Computed values

[r2SCAN] CaPbMo₂O₈ in P-3m1: number of electrons in occupied 2p states per O atom = 4.8, centre of gravity of the occupied O 2p states with respect to the top of the valence band = -2.03 eV
[r2SCAN] La3Ni2Zn2 in C2/m: number of electrons in occupied 3d states per Zn atom = 9.9, centroid of the occupied Zn 3d PDOS (EF = 0) = -7.33 eV
[r2SCAN] NiPd₆Au₂ in C2/m: number of electrons in occupied 3d states per Ni atom = 8.5, centroid of the occupied Ni 3d PDOS (EF = 0) = -2.55 eV, number of electrons in occupied 4d states per Pd atom = 9.3, centroid of the occupied Pd 4d PDOS (EF = 0) = -2.46 eV, number of electrons in occupied 5d states per Au atom = 9.7, centroid of the occupied Au 5d PDOS (EF = 0) = -4.07 eV
[r2SCAN] BaSrPbO₄ in Cmcm: number of electrons in occupied 5p states per Ba atom = 5.9, centre of gravity of the occupied Ba 5p states with respect to the top of the valence band = -10.50 eV, number of electrons in occupied 6s states per Pb atom = 0.9, centre of gravity of the occupied Pb 6s states with respect to the top of the valence band = -6.72 eV, number of electrons in occupied 6p states per Pb atom = 0.9, centre of gravity of the occupied Pb 6p states with respect to the top of the valence band = -3.05 eV
[r2SCAN] Sr2Ir3PdGe4 in P-4m2: number of electrons in occupied 5d states per Ir atom = 8.2, centroid of the occupied Ir 5d PDOS (EF = 0) = -2.88 eV, number of electrons in occupied 4d states per Pd atom = 9.3, centroid of the occupied Pd 4d PDOS (EF = 0) = -3.74 eV, number of electrons in occupied 4s states per Ge atom = 1.5, centroid of the occupied Ge 4s PDOS (EF = 0) = -9.24 eV
[r2SCAN] Nb4InSiC2 in P-6m2: number of electrons in occupied 4d states per Nb atom = 4.1, centroid of the occupied Nb 4d PDOS (EF = 0) = -3.22 eV, number of electrons in occupied 5s states per In atom = 1.1, centroid of the occupied In 5s PDOS (EF = 0) = -5.97 eV, number of electrons in occupied 5p states per In atom = 2.1, centroid of the occupied In 5p PDOS (EF = 0) = -3.21 eV
[r2SCAN] La₂Sc₃Si₄ in Pnma: number of electrons in occupied 3p states per Si atom = 3.1, centroid of the occupied Si 3p PDOS (EF = 0) = -2.36 eV
[r2SCAN] Ba₂MgAg₄Sn₃ in P-4m2: number of electrons in occupied 5p states per Sn atom = 3.6, centroid of the occupied Sn 5p PDOS (EF = 0) = -2.07 eV
[r2SCAN] tetragonal hafnium oxide: number of electrons in occupied 5d states per Hf atom = 1.6, centre of gravity of the occupied Hf 5d states with respect to the top of the valence band = -3.23 eV, number of electrons in occupied 2p states per O atom = 4.9, centre of gravity of the occupied O 2p states with respect to the top of the valence band = -2.22 eV
[r2SCAN] nickel monoaluminide (NiAl) in C2/m: number of electrons in occupied 3d states per Ni atom = 8.9, centroid of the occupied Ni 3d PDOS (EF = 0) = -2.23 eV, number of electrons in occupied 3p states per Al atom = 2.4, centroid of the occupied Al 3p PDOS (EF = 0) = -4.40 eV
[r2SCAN] Hf₂CoGe in Amm2: number of electrons in occupied 4p states per Ge atom = 3.2, centroid of the occupied Ge 4p PDOS (EF = 0) = -3.46 eV
[r2SCAN] Zr₂TiNbN in P4/mmm: number of electrons in occupied 4d states per Zr atom = 2.9, centroid of the occupied Zr 4d PDOS (EF = 0) = -1.82 eV, number of electrons in occupied 3d states per Ti atom = 2.6, centroid of the occupied Ti 3d PDOS (EF = 0) = -1.92 eV, number of electrons in occupied 4d states per Nb atom = 4.3, centroid of the occupied Nb 4d PDOS (EF = 0) = -1.25 eV
[r2SCAN] BaCa₂Zn₂Ge₂ in R-3m: number of electrons in occupied 5p states per Ba atom = 6.0, centroid of the occupied Ba 5p PDOS (EF = 0) = -14.36 eV, number of electrons in occupied 3d states per Zn atom = 10, centroid of the occupied Zn 3d PDOS (EF = 0) = -8.06 eV, number of electrons in occupied 4s states per Ge atom = 1.7, centroid of the occupied Ge 4s PDOS (EF = 0) = -8.98 eV
[r2SCAN] Ca₂Au₅Ga₄ in Fmmm: number of electrons in occupied 5d states per Au atom = 9.6, centroid of the occupied Au 5d PDOS (EF = 0) = -5.16 eV, number of electrons in occupied 4s states per Ga atom = 1.4, centroid of the occupied Ga 4s PDOS (EF = 0) = -6.73 eV, number of electrons in occupied 4p states per Ga atom = 2.6, centroid of the occupied Ga 4p PDOS (EF = 0) = -3.48 eV
[r2SCAN] Sr₂Pd₃GaAl₄ in P-4m2: number of electrons in occupied 4d states per Pd atom = 9.4, centroid of the occupied Pd 4d PDOS (EF = 0) = -3.57 eV, number of electrons in occupied 4s states per Ga atom = 1.1, centroid of the occupied Ga 4s PDOS (EF = 0) = -6.73 eV, number of electrons in occupied 4p states per Ga atom = 2.5, centroid of the occupied Ga 4p PDOS (EF = 0) = -3.02 eV
[r2SCAN] Sc₂Ru₂Ga in Immm: number of electrons in occupied 3d states per Sc atom = 1.7, centroid of the occupied Sc 3d PDOS (EF = 0) = -2.05 eV, number of electrons in occupied 4d states per Ru atom = 7.5, centroid of the occupied Ru 4d PDOS (EF = 0) = -2.23 eV, number of electrons in occupied 4s states per Ga atom = 1.2, centroid of the occupied Ga 4s PDOS (EF = 0) = -6.97 eV
[r2SCAN] Y2Mg3In in Fmmm: number of electrons in occupied 4d states per Y atom = 2.4, centroid of the occupied Y 4d PDOS (EF = 0) = -1.29 eV, number of electrons in occupied 5s states per In atom = 1.4, centroid of the occupied In 5s PDOS (EF = 0) = -5.68 eV, number of electrons in occupied 5p states per In atom = 3.2, centroid of the occupied In 5p PDOS (EF = 0) = -1.84 eV
[r2SCAN] Ir₅Ga₄Al in P4/mmm: number of electrons in occupied 3p states per Al atom = 2.1, centroid of the occupied Al 3p PDOS (EF = 0) = -5.64 eV
[r2SCAN] GaSi64 in P-43m: number of electrons in occupied 4s states per Ga atom = 1.4, centroid of the occupied Ga 4s PDOS (EF = 0) = -6.02 eV, number of electrons in occupied 4p states per Ga atom = 1.7, centroid of the occupied Ga 4p PDOS (EF = 0) = -8.23 eV, number of electrons in occupied 3p states per Si atom = 2.8, centroid of the occupied Si 3p PDOS (EF = 0) = -4.68 eV
[r2SCAN] Zr₂FeSb in P2₁/m: number of electrons in occupied 5p states per Sb atom = 3.7, centroid of the occupied Sb 5p PDOS (EF = 0) = -3.69 eV
[r2SCAN] LaYAg in Cmcm: number of electrons in occupied 5d states per La atom = 2.3, centroid of the occupied La 5d PDOS (EF = 0) = -1.34 eV, number of electrons in occupied 4f states per La atom = 0.1, centroid of the occupied La 4f PDOS (EF = 0) = -1.13 eV, number of electrons in occupied 4d states per Y atom = 2.1, centroid of the occupied Y 4d PDOS (EF = 0) = -0.91 eV
[r²SCAN+U] Ca₂LaTi₂O₇ in I4/mmm: number of electrons in occupied 2p states per O atom = 5.0, centroid of the occupied O 2p PDOS (EF = 0) = -5.66 eV
[r2SCAN] La₆Co₂Al in Immm: number of electrons in occupied 3p states per Al atom = 2.1, centroid of the occupied Al 3p PDOS (EF = 0) = -1.39 eV
[r2SCAN] Ba₂Pd₃ZnGe₄ in P-4m2: number of electrons in occupied 4s states per Ge atom = 1.6, centroid of the occupied Ge 4s PDOS (EF = 0) = -8.32 eV, number of electrons in occupied 4p states per Ge atom = 3.2, centroid of the occupied Ge 4p PDOS (EF = 0) = -2.61 eV